Simulation summary

When the cleavage of the Ge–Ge bond in the Ge cluster model GeH₂(GeH₃)-GeH₃ by aqueous HF₂⁻ (1 further explicit water, etchant at 1 mol/L, direct path with no adduct) is calculated with r2SCAN-D4/SMD//B3LYP-D4 (remark: this method missed its lab check; with so few waters the separated reactants lie too high, so the etchant seems too reactive), the Gibbs free energy of association of the separated reactants into the reactant complex at 25 °C is 30.2 kJ/mol, the Gibbs energy of the transition state relative to the separated reactants (2 Ge-F bonds form, Ge-Ge breaks and H transfer, 25 °C) is 143.8 kJ/mol and the ΔG_PC relative to isolated reactants (T = 25 °C) is 43.5 kJ/mol.

We ran HSE06 on r2SCAN geometries on an O atom (neighbours Ga at 1.83 Å (which has 4 O), Ga at 1.88 Å (4 O), Zn at 2.06 Å (4 O); 2.06 Å from the defect) at an O vacancy (charge +2; the missing O was bonded to 3 Ga; nearest metals Ga at 2.1 Å, Ga at 2.1 Å, Ga at 2.6 Å, Ga at 2.8 Å and Zn at 2.9 Å) in amorphous Ga-Zn-O with Ga:Zn = 2:1 (remark: such values missed their lab check; a learned potential made the glass) and found that its oxygen-17 quadrupolar coupling C_Q is 6.45 MHz and its η_Q is 0.53.

We ran PBEsol ΔSCF on r2SCAN+rVV10 geometries on a Ru atom (in C5H5Ru; bonded to 5 C, and to O and 2 Pt of the surface) of the adsorbed product of the step RuCp2 → Ru(C5H5)* + C5H5* on O-covered Pt(111) (0.25 ML, fcc sites, 2×2) (coverage 0.94 per nm²) (remark: its lab check passed, but had no case like this; the program warned about the relaxation's electronic state; its calibration, in a metal, may not carry over; the product may have lower forms; less sure for a transition metal in a compound) and found that its E_B(Ru 3d5/2) (E_F = 0, calibrated to one experimental line) is 280.19 eV.

When titanium-doped β-Ga₂O₃ (C2/m) at a doping level of 6.3×10²⁰ cm⁻³ (1.67% of the gallium sites) (periodic array of neutral dopants, site beside 6 O, at the undoped r2SCAN lattice, no spin-orbit coupling) is calculated with DFT-r2SCAN (remark: the same calculation in HSE06 missed its lab check; dopant states pin the Fermi level, so the carrier count is an estimate), the calculated bandgap shift upon doping, measured between the host-like band edges is 0.058 eV.

When CH2OH adsorbed on Rh(111) precovered with 11.9 F per nm² (1.01 nm² cell) is calculated with RPBE//rev-vdW-DF2 (remark: the same calculation in rev-vdW-DF2 missed its lab check on clean surfaces; includes a transfer of charge that depends on the cell, and is probably overstated; it binds differently on the clean surface), the change in adsorbate binding energy from the clean surface (positive = weakened, negative = strengthened) is -1.14 eV.

We ran HSE06 ΔSCF on r2SCAN geometries on an In atom (with a share of the trapped electrons; neighbours O at 2.11, 2.19, 2.20 and 2.22 Å; nearest metal In at 2.96 Å; 1.9 Å from the defect) at an O vacancy (charge 0; the missing O was bonded to 4 In; nearest metals In at 1.8 Å, In at 1.9 Å, In at 1.9 Å, In at 3.6 Å and In at 3.7 Å) in amorphous In-Ga-Zn-O (In:Ga:Zn = 5:1:3) (remark: not checked against measurements; a learned potential made the glass) and found that its ΔE_B(In 3d) with respect to the pristine-film In average is -0.13 eV.

When a Zn atom (bonded to 5 O at 1.98 to 2.14 Å) in amorphous In-Zn oxide (In:Zn = 1:2) (defect-free, quenched sample 6) is calculated with DFT-r2SCAN (remark: such values missed their lab check; a learned potential made the glass), the ⁶⁷Zn quadrupolar coupling constant C_Q is 11.2 MHz and the η_Q is 0.55.

When oxygen vacancy near the interface of germanium (001) with GeO₂ (0.4 Å into the amorphous GeO2 from interface 1, at a site bonded to 2 Ge) is calculated with DFT-HSE06 (remark: one site in one model; one charge is only metastable; not converged with the cell's size; this method missed its lab check), the E_t − E_v (+2/0), a-GeO₂ is 3.25 eV and the conduction band minimum of amorphous GeO₂ minus the (+2/0) charge transition level is 1.94 eV.

When a C atom (bonded to 3 H and C; one of 3 alike) of intact adsorbed Al(OEt)3 on low-cristobalite SiO₂ (101) facet terminated by single silanols at 4.9/nm² (coverage 0.61 per nm²) is calculated with r2SCAN ΔSCF on r2SCAN+rVV10 geometries (remark: its lab check passed, but had no case like this), the E_B(C 1s) (adsorbate-free surface E_vac = 0, calibrated to one experimental line) is 290.08 eV.

We ran DFT-r2SCAN on a Ga atom (bonded to 4 O; to 5 O without the defect; 3.58 Å from the defect) at interstitial H (charge -1; as H on metal; nearest metals In at 1.8 Å, Zn at 2.2 Å, In at 2.8 Å, In at 3.2 Å and In at 3.2 Å) in amorphous In-Ga-Zn-O (In:Ga:Zn = 10:1:1) (remark: not checked against measurements; a learned potential made the glass; usually not the lowest form at this charge; includes a lasting rearrangement of the glass; without the cell's charged background, about 0.2 eV higher per unit of positive charge; with the core hole its sign may differ) and found that its Ga 1s binding energy shift in the initial-state approximation, relative to the Ga mean in the pristine film is -0.63 eV and its initial-state chemical shift of the Ga 1s XPS binding energy from the same atom's defect-free value is -0.25 eV.

When a C atom (bonded to O and Co; one of 2 alike) of intact adsorbed CoCp(CO)2 on clean (101) face of TiO₂ in the anatase structure (coverage 0.86 per nm²) is calculated with r2SCAN ΔSCF on r2SCAN+rVV10 geometries (remark: its lab check passed, but had no case like this; less sure, as electrons probably drifted into a level that the hole pulls down), the E_B(C 1s) (adsorbate-free surface E_vac = 0, calibrated to one experimental line) is 292.71 eV.

When one impact of a neutral 5 eV Cl atom on bare amorphous InGaZnO4 (incident along the normal, aimed at a point 0.1 Å from the highest In atom, on a line that passes 1.69 Å from O at the top and 0.10 Å from In 1.2 Å below the top, slab at 0 K, depths below the host's highest atom, negative above it) is calculated with r2SCAN molecular dynamics (remark: one trajectory, not a mean; a learned potential made the glass), the substrate kinetic energy E_k at 91.3 fs is 1.64 eV, the substrate kinetic energy E_k at 130.3 fs is 1.27 eV, the substrate kinetic energy E_k at 171.7 fs is 2.35 eV and the substrate kinetic energy E_k at 212.1 fs is 1.51 eV.

When a Ga atom (bonded to 4 O; 3.96 Å from the defect) at interstitial H (charge -1; as H on metal; nearest metals Zn at 1.6 Å, Zn at 2.2 Å, Zn at 2.4 Å, Zn at 2.8 Å and Ga at 2.8 Å) in amorphous Ga-Zn oxide (Ga:Zn = 1:1) is calculated with DFT-r2SCAN (remark: not checked against measurements; a learned potential made the glass; usually not the lowest form at this charge; includes a lasting rearrangement of the glass; without the cell's charged background, about 0.2 eV higher per unit of positive charge; with the core hole its sign may differ), the Ga 1s binding energy shift in the initial-state approximation, relative to the Ga mean in the pristine film is 0.18 eV and the initial-state chemical shift of the Ga 1s XPS binding energy from the same atom's defect-free value is 0.16 eV.

When the Al(CH₃)F* → AlF* + CH₃* step on Al-terminated D0₂₃ ZrAl₃(110) is calculated with harmonic transition-state theory on RPBE//rev-vdW-DF2, the log10 of the forward rate constant in s⁻¹ at 200 °C is 7.1, the log10 of the forward rate constant in s⁻¹ at 300 °C is 8.0, the log10 of the forward rate constant in s⁻¹ at 400 °C is 8.7 and the log10(k_rev/s⁻¹) at 300 °C, per site at unit coverages is 11.7.

We ran DFT-HSE06 on interstitial hydrogen near the 4H-SiC(11̄00)/SiO₂ interface (5.6 Å into the amorphous SiO2 from interface 2, bonded to 1 O at charge +1, bonded to 1 O at charge -1) (remark: one site in one model; its rebonding leaves an atom further out short of a bond; involves a charge that breaks a bond of the interface's own; the H stays a proton, with its electrons on the stack's own atoms; its depth differs with its charge) and found that its total spin magnetic moment (q = -1) is 0.00 μB, its shortest interatomic distance from the H atom to a bonded neighbour, O, charge state -1 is 0.969 Å and its IAO charge on the hydrogen atom (q = -1) is 0.39 e.

We ran harmonic transition-state theory on optB88-vdW//rev-vdW-DF2 on the reaction SiH3CH3* → CH3* + SiH3* on Ni-terminated δ-Ni2Si(100) (axes b < a < c) precovered with 7.6 CH3 per nm² (1.05 nm² cell) (remark: the same calculation in rev-vdW-DF2 missed its lab check on clean surfaces' barriers; the layer rearranges into a higher form than its reference, and a lower one may exist; the search may have missed a lower arrangement of the layer; only an estimate, as no saddle converged) and found that its log10 of the forward rate constant in s⁻¹ at 200 °C is -16.1, its log10 of the forward rate constant in s⁻¹ at 300 °C is -11.6, its log10 of the forward rate constant in s⁻¹ at 400 °C is -8.4, its log10(k_rev/s⁻¹) at 300 °C, per site at unit coverages is 4.8 and its log10 of the reactive sticking coefficient at 300 °C, neglecting site blocking by the layer is -23.7.

We ran DFT-PBEsol on the band of the antisymmetric C-H stretch of CH3 bonded to N (4 modes per cell) at the reacting site before the step SiMe3* → SiMe2* + Me* (earlier: SiMe3(NMe2) dissociates at its bond to NMe2) on Al(111) (clean) (1.1 nm² cell) (remark: such values missed their lab check in r2SCAN+rVV10) and found that its intensity-weighted harmonic frequency ΣI_iω_i/ΣI_i is 2962 cm⁻¹.

When positive (interstitial-type) Frank partial with an Na interstitial in cubic Si (space group Fd3̄m, No. 227) (Burgers vector 1/3⟨111⟩, line along ⟨110⟩, fault plane (111), core structure: 5/7 ring, with every atom fourfold, one defect per 15.4 Å of line) is calculated with DFT-r2SCAN, the nearest-neighbor distance of Na in bulk, q = +1 is 2.51 Å and the net charge on the sodium atom from Löwdin population analysis, for the bulk defect with total charge +1 is 0.76 e.

We ran r2SCAN+rVV10 on a free-standing (111) film of 6 cation layers cut from monoclinic (P21/c) Hf0.5Zr0.5O2 (Hf and Zr in alternate planes, bare, doped with 1 Si for Hf per 49 Å² cell, dopants in the middle layers) (remark: not checked against measurements) and found that its average change in bond vectors upon doping, cation layer 1 counted inward from the surface, mean over both sides is 0.04 Å, its average change in bond vectors upon doping, cation layer 2 counted inward from the surface, mean over both sides is 0.11 Å and its average change in bond vectors upon doping, cation layer 3 counted inward from the surface, mean over both sides is 0.29 Å.

When polar orthorhombic (space group No. 29) ZrO₂ co-substituted with Y (3.12% of cation sites) and Gd (3.12% of cation sites) plus compensating O-site vacancies (1.56% of O sites) (stress-free, one quasi-random Zr30YGdO63 cell, single domain, axis 1 the long one and 3 along the polarization as counted from fluorite) is calculated with DFT-PBEsol (remark: not checked against measurements), the elastic stiffness constant C11 is 346 GPa, the elastic stiffness constant C22 is 360 GPa, the elastic stiffness constant C33 is 354 GPa, the elastic stiffness constant C23 is 122 GPa, the elastic stiffness constant C13 is 112 GPa and the elastic stiffness constant C12 is 142 GPa.

We ran DFT-HSE06 on tetragonal P42/nmc Hf₀.₅Zr₀.₅O₂ with Tb substituting 6.25% of the cation sites and charge-compensating vacancies on 1.56% of the O sites (stress-free, one quasi-random Hf15Zr15Tb2O63 cell) (remark: not checked against measurements; 4f levels left out) and found that its calculated VBM–CBM gap (counting any defect levels) is 5.84 eV.

When solid Mn(C7H11)(PMe3)(CO)2 (C7H11 has SMILES C=C(C)[CH-]C(=C)C) (molecular crystal, space group Pnma, 4 formula units per primitive cell) is calculated with PBE0-D4//rev-vdW-DF2 (remark: the same calculation in rev-vdW-DF2 missed its lab check on differences between like compounds; melting and decomposition are ignored; this method overstates metal-organics' vapor pressures, on average over tenfold; a very soft mode may overstate the entropy and pressure), the common logarithm of the equilibrium vapor pressure in Pa at 25 °C is 1.3, the common logarithm of the equilibrium vapor pressure in Pa at 50 °C is 2.5, the common logarithm of the equilibrium vapor pressure in Pa at 100 °C is 4.5, the common logarithm of the equilibrium vapor pressure in Pa at 150 °C is 5.9 and the sublimation temperature T_sub at a vapour pressure of 1 mmHg is 314 K.

When AlEt3 adsorbed on GaN(0001), with OH on three in four of the top Ga atoms and H2O on the rest (coverage 0.95 per nm², reacted: split into AlC4H11O (with OH from the surface, on O) and C2H5 (on Ga), 1 Al-C bond opened) is calculated with rev-vdW-DF2//r2SCAN+rVV10 (remark: not checked against measurements; the slab has an unscreened polarization field; counts from the monomer, though the vapour can be largely dimers; the surface is metastable, as it has a lower form; other products may be lower), the adsorption energy with surface reaction, referenced to the gas-phase molecule (exothermic negative) is -1.59 eV.

We ran rev-vdW-DF2 on an ordered monolayer of the alcohol C10H5F17O (R-OH → RO* + H*, R = 1H,1H,2H,2H-perfluorodecyl, H* on a surface anion) on pristine (101̄0) surface of wurtzite ZnO (2.39 molecules per nm², 2 per cell) (remark: protons moved, so the layer isn't quite the equation's product) and found that its N_gauche in the tails is 0 per cell, its average number of bonds formed with the substrate is 1.5 per molecule and its average adsorbate–substrate bond length d(O–Zn) is 2.04 Å.